DFT results

| Formula | Space group | System | Method | Remark | Result |
|---|---|---|---|---|---|
| InAl3P3Sb | R3m | - | DFT (PBEsol) | - | volume per atom 23.7 A^3/atom |
| Ag5Cu2 | I4/mmm | neutral Ag interstitial, 35-atom cell, Ag-rich | r2SCAN+D3(BJ)-ATM | - | E_form 2.38 eV |
| Ti2WMoSe8 | Imm2 | Cl substituting for Se (site 3 of 4), 1 in 16 | rVV10 | - | substitution energy E_sub -1.21 eV |
| CoNiSi2 | P21 | (100) surface, 8.8 Å film | r2SCAN meta-GGA | - | surface energy per unit area 2.10 J/m² |
| ordered Hf0.5Zr0.5SSe | - | free-standing 2D crystal | EV93 | - | ionisation energy 5.64 eV |
| TaGeSb | P4/nmm, No. 129 | (1 0 0)-oriented surface, 11.1 Å thin film | DFT-LDA | doubtful: it includes the strain energy of another functional's geometry | surface energy per unit area 1.73 J/m² |
| strontium cadmium oxide Sr2CdO3 | Imm2, No. 44 | substitutional mercury on the cadmium site, sublattice concentration 1/5 | HSE06 hybrid DFT | doubtful: it includes the strain energy of another functional's geometry | substitution energy E_sub 1.26 eV |
| calcium zinc phosphide CaZn2P2 | P-3m1, No. 164 | substitutional germanium on the phosphorus site, sublattice concentration 1/12 | r2SCAN meta-GGA | - | a 4.021 Å; unit-cell edge length c 6.845 Å; mean dopant-site bond length (CN = 4) 2.477 Å; relative variation of the volume per atom 0.713 % |
| barium iron lead oxide Ba3Fe2PbO9 | P-3m1, No. 164 | - | TM | - | density of states N(E) averaged over approximately EF ± 0.4 eV 0.183 states/eV per atom; spin polarization near EF 7.23 %; highest spin magnetic moment among all atomic sites 3.232 μ_B |
| ordered WS0.25Te1.75 | Pm, No. 6 | substitutional arsenic on the tellurium site (site 6 of 7), sublattice concentration 1/14 | r2SCAN meta-GGA | doubtful: the moment doesn't fit the electron count, so bands are partly filled on this k-mesh | total magnetic moment per cell 0.750 μ_B; highest spin magnetic moment among all atomic sites 0.147 μ_B |
| AgPbAsS3 | P21/c, No. 14 | (0 0 1)-oriented surface, 3.6 Å thin film | HSE06 hybrid DFT | - | surface energy per unit area 0.15 J/m² |
| In3TaO4 | Imm2 | - | r2SCAN meta-GGA | doubtful | hole effective mass (harmonic mean over directions) 1.253 m_0 |